Simulation summary

r²SCAN predicts that NbSi2 (P3212) has a unit-cell parameter a of 4.793 Å and a unit-cell parameter c of 6.575 Å.